Calculated properties

Calculations on tetragonal LaTaIr2Al [I-4m2] with r²SCAN yield an imaginary part of the dielectric constant due to interband transitions at 3 eV of 16 and an imaginary part of the dielectric constant due to interband transitions at 5 eV of 13.

Calculations on hexagonal ordered Hf0.5Zr0.5Zn3 [P-6m2] with r²SCAN yield an imaginary part of the dielectric constant due to interband transitions at 0.5 eV of 35, an imaginary part of the dielectric constant due to interband transitions at 0.75 eV of 29, an imaginary part of the dielectric constant due to interband transitions at 1 eV of 38, an imaginary part of the dielectric constant due to interband transitions at 1.25 eV of 31, an imaginary part of the dielectric constant due to interband transitions at 1.5 eV of 25 and an imaginary part of the dielectric constant due to interband transitions at 2 eV of 17.

Calculations on tetragonal Pt2AgAu9 [P4/mmm] with r²SCAN yield an imaginary part of the dielectric constant due to interband transitions at 3 eV of 8.5 and an imaginary part of the dielectric constant due to interband transitions at 5 eV of 5.3.

With r²SCAN, we obtain for Sr2Pd4AgIn3 [P-4m2] an imaginary part of the dielectric constant due to interband transitions at 0.5 eV of 72, an imaginary part of the dielectric constant due to interband transitions at 0.75 eV of 46, an imaginary part of the dielectric constant due to interband transitions at 1 eV of 34, an imaginary part of the dielectric constant due to interband transitions at 1.25 eV of 21, an imaginary part of the dielectric constant due to interband transitions at 1.5 eV of 14 and an imaginary part of the dielectric constant due to interband transitions at 2 eV of 7.4.

Calculations on rhombohedral BaNi2Cu [R3m] with r²SCAN yield an imaginary part of the dielectric constant due to interband transitions at 0.5 eV of 14, an imaginary part of the dielectric constant due to interband transitions at 0.75 eV of 17, an imaginary part of the dielectric constant due to interband transitions at 1 eV of 18, an imaginary part of the dielectric constant due to interband transitions at 1.25 eV of 19, an imaginary part of the dielectric constant due to interband transitions at 1.5 eV of 18 and an imaginary part of the dielectric constant due to interband transitions at 2 eV of 17.

With r²SCAN, we obtain for TiCoAl2 [Cmcm] an imaginary part of the dielectric constant due to interband transitions at 3 eV of 15 and an imaginary part of the dielectric constant due to interband transitions at 5 eV of 7.6.

With r²SCAN, we obtain for Cu15Si4-type Li15Ge4 an imaginary part of the dielectric constant due to interband transitions at 3 eV of 11 and an imaginary part of the dielectric constant due to interband transitions at 5 eV of 6.0.

With r²SCAN+rVV10, we obtain for monoclinic Ba2Au2P [C2/m] an imaginary part of the dielectric constant due to interband transitions at 0.5 eV of 14, an imaginary part of the dielectric constant due to interband transitions at 0.75 eV of 8.7, an imaginary part of the dielectric constant due to interband transitions at 1 eV of 9.1, an imaginary part of the dielectric constant due to interband transitions at 1.25 eV of 8.9, an imaginary part of the dielectric constant due to interband transitions at 1.5 eV of 11 and an imaginary part of the dielectric constant due to interband transitions at 2 eV of 12.

With r²SCAN, we obtain for tetragonal Ca2LaSiN [P4/mmm] an imaginary part of the dielectric constant due to interband transitions at 0.5 eV of 11, an imaginary part of the dielectric constant due to interband transitions at 0.75 eV of 9.6, an imaginary part of the dielectric constant due to interband transitions at 1 eV of 8.4, an imaginary part of the dielectric constant due to interband transitions at 1.25 eV of 7.9, an imaginary part of the dielectric constant due to interband transitions at 1.5 eV of 7.6 and an imaginary part of the dielectric constant due to interband transitions at 2 eV of 8.2.

With r²SCAN, we obtain for tetragonal Pd5Sn7 [I4mm] an imaginary part of the dielectric constant due to interband transitions at 0.5 eV of 108, an imaginary part of the dielectric constant due to interband transitions at 0.75 eV of 67, an imaginary part of the dielectric constant due to interband transitions at 1 eV of 54, an imaginary part of the dielectric constant due to interband transitions at 1.25 eV of 39, an imaginary part of the dielectric constant due to interband transitions at 1.5 eV of 36 and an imaginary part of the dielectric constant due to interband transitions at 2 eV of 23.

With r²SCAN, we obtain for hexagonal Zr3Rh2AuZn3 [P-62m] an imaginary part of the dielectric constant due to interband transitions at 0.5 eV of 110, an imaginary part of the dielectric constant due to interband transitions at 0.75 eV of 56, an imaginary part of the dielectric constant due to interband transitions at 1 eV of 37, an imaginary part of the dielectric constant due to interband transitions at 1.25 eV of 20, an imaginary part of the dielectric constant due to interband transitions at 1.5 eV of 19 and an imaginary part of the dielectric constant due to interband transitions at 2 eV of 26.

Calculations on tetragonal Eu4Bi2O [I4/mmm] with r²SCAN+rVV10 yield an imaginary part of the dielectric constant due to interband transitions at 3 eV of 10 and an imaginary part of the dielectric constant due to interband transitions at 5 eV of 8.1.

Calculations on cubic PtIn2 [Fm-3m] with r²SCAN yield an imaginary part of the dielectric constant due to interband transitions at 0.5 eV of 30, an imaginary part of the dielectric constant due to interband transitions at 0.75 eV of 26, an imaginary part of the dielectric constant due to interband transitions at 1 eV of 23, an imaginary part of the dielectric constant due to interband transitions at 1.25 eV of 15, an imaginary part of the dielectric constant due to interband transitions at 1.5 eV of 7.1 and an imaginary part of the dielectric constant due to interband transitions at 2 eV of 4.4.

With r²SCAN, we obtain for hexagonal Mg2RhSi [P63/mmc] an imaginary part of the dielectric constant due to interband transitions at 3 eV of 9.9 and an imaginary part of the dielectric constant due to interband transitions at 5 eV of 6.6.

Calculations on Cu6ZnO8 [Fm-3m] with r²SCAN yield an imaginary part of the dielectric constant due to interband transitions at 0.5 eV of 19, an imaginary part of the dielectric constant due to interband transitions at 0.75 eV of 12, an imaginary part of the dielectric constant due to interband transitions at 1 eV of 6.7, an imaginary part of the dielectric constant due to interband transitions at 1.25 eV of 3.8, an imaginary part of the dielectric constant due to interband transitions at 1.5 eV of 6.3 and an imaginary part of the dielectric constant due to interband transitions at 2 eV of 5.6.

Calculations on rhombohedral TiSnSe2 [R-3m] with r²SCAN yield an imaginary part of the dielectric constant due to interband transitions at 0.5 eV of 70, an imaginary part of the dielectric constant due to interband transitions at 0.75 eV of 27, an imaginary part of the dielectric constant due to interband transitions at 1 eV of 16, an imaginary part of the dielectric constant due to interband transitions at 1.25 eV of 17, an imaginary part of the dielectric constant due to interband transitions at 1.5 eV of 13 and an imaginary part of the dielectric constant due to interband transitions at 2 eV of 12.

Calculations on hexagonal SrHgSn [P63mc] with r²SCAN yield an imaginary part of the dielectric constant due to interband transitions at 3 eV of 12 and an imaginary part of the dielectric constant due to interband transitions at 5 eV of 4.7.

With r²SCAN+rVV10, we obtain for cubic americium monoantimonide (AmSb) [Fm-3m] an imaginary part of the dielectric constant due to interband transitions at 3 eV of 5.5 and an imaginary part of the dielectric constant due to interband transitions at 5 eV of 9.9.

Calculations on FeCo3Al2 [P4/mmm] with r²SCAN yield an imaginary part of the dielectric constant due to interband transitions at 3 eV of 15 and an imaginary part of the dielectric constant due to interband transitions at 5 eV of 7.3.

Calculations on tetragonal YIrGa6 [P4/mmm] with r²SCAN yield an imaginary part of the dielectric constant due to interband transitions at 0.5 eV of 77, an imaginary part of the dielectric constant due to interband transitions at 0.75 eV of 51, an imaginary part of the dielectric constant due to interband transitions at 1 eV of 34, an imaginary part of the dielectric constant due to interband transitions at 1.25 eV of 23, an imaginary part of the dielectric constant due to interband transitions at 1.5 eV of 22 and an imaginary part of the dielectric constant due to interband transitions at 2 eV of 24.

Calculations on Ca2PdZn3Ge4 [P-4m2] with r²SCAN yield an imaginary part of the dielectric constant due to interband transitions at 3 eV of 16 and an imaginary part of the dielectric constant due to interband transitions at 5 eV of 7.8.

Calculations on tetragonal Sc2ZrGa9 [P4/mmm] with r²SCAN yield an imaginary part of the dielectric constant due to interband transitions at 0.5 eV of 73, an imaginary part of the dielectric constant due to interband transitions at 0.75 eV of 29, an imaginary part of the dielectric constant due to interband transitions at 1 eV of 21, an imaginary part of the dielectric constant due to interband transitions at 1.25 eV of 22, an imaginary part of the dielectric constant due to interband transitions at 1.5 eV of 28 and an imaginary part of the dielectric constant due to interband transitions at 2 eV of 31.

Calculations on monoclinic ordered YTe0.2S0.8 [C2/m] with r²SCAN yield an imaginary part of the dielectric constant due to interband transitions at 3 eV of 2.0 and an imaginary part of the dielectric constant due to interband transitions at 5 eV of 4.5.

Calculations on tetragonal Y3AuAl2 [P4/mmm] with r²SCAN yield an imaginary part of the dielectric constant due to interband transitions at 0.5 eV of 32, an imaginary part of the dielectric constant due to interband transitions at 0.75 eV of 26, an imaginary part of the dielectric constant due to interband transitions at 1 eV of 28, an imaginary part of the dielectric constant due to interband transitions at 1.25 eV of 29, an imaginary part of the dielectric constant due to interband transitions at 1.5 eV of 29 and an imaginary part of the dielectric constant due to interband transitions at 2 eV of 23.

With r²SCAN, we obtain for Heusler Rh2MnPb an imaginary part of the dielectric constant due to interband transitions at 0.5 eV of 28, an imaginary part of the dielectric constant due to interband transitions at 0.75 eV of 24, an imaginary part of the dielectric constant due to interband transitions at 1 eV of 17, an imaginary part of the dielectric constant due to interband transitions at 1.25 eV of 17, an imaginary part of the dielectric constant due to interband transitions at 1.5 eV of 19 and an imaginary part of the dielectric constant due to interband transitions at 2 eV of 16.

Calculations on hexagonal ScHf [P-6m2] with r²SCAN yield an imaginary part of the dielectric constant due to interband transitions at 3 eV of 16 and an imaginary part of the dielectric constant due to interband transitions at 5 eV of 6.4.

Calculations on tetragonal SrLa2Au [P4mm] with r²SCAN yield an imaginary part of the dielectric constant due to interband transitions at 3 eV of 6.0 and an imaginary part of the dielectric constant due to interband transitions at 5 eV of 4.2.

Calculations on tetragonal La2Pt4Ga3Sn [P-4m2] with r²SCAN yield an imaginary part of the dielectric constant due to interband transitions at 0.5 eV of 65, an imaginary part of the dielectric constant due to interband transitions at 0.75 eV of 65, an imaginary part of the dielectric constant due to interband transitions at 1 eV of 39, an imaginary part of the dielectric constant due to interband transitions at 1.25 eV of 30, an imaginary part of the dielectric constant due to interband transitions at 1.5 eV of 19 and an imaginary part of the dielectric constant due to interband transitions at 2 eV of 13.

With r²SCAN, we obtain for orthorhombic Ti6Zn5Al [Cmmm] an imaginary part of the dielectric constant due to interband transitions at 3 eV of 11 and an imaginary part of the dielectric constant due to interband transitions at 5 eV of 3.8.

Calculations on tetragonal ordered TiCuGe0.5Si0.5As [P-4m2] with r²SCAN yield an imaginary part of the dielectric constant due to interband transitions at 3 eV of 18 and an imaginary part of the dielectric constant due to interband transitions at 5 eV of 12.

Calculations on La3Rh2Cu2Si4 [Immm] with r²SCAN yield an imaginary part of the dielectric constant due to interband transitions at 0.5 eV of 65, an imaginary part of the dielectric constant due to interband transitions at 0.75 eV of 45, an imaginary part of the dielectric constant due to interband transitions at 1 eV of 30, an imaginary part of the dielectric constant due to interband transitions at 1.25 eV of 25, an imaginary part of the dielectric constant due to interband transitions at 1.5 eV of 18 and an imaginary part of the dielectric constant due to interband transitions at 2 eV of 13.

With r²SCAN, we obtain for monoclinic MgInSn4 [C2/m] an imaginary part of the dielectric constant due to interband transitions at 3 eV of 9.2 and an imaginary part of the dielectric constant due to interband transitions at 5 eV of 2.8.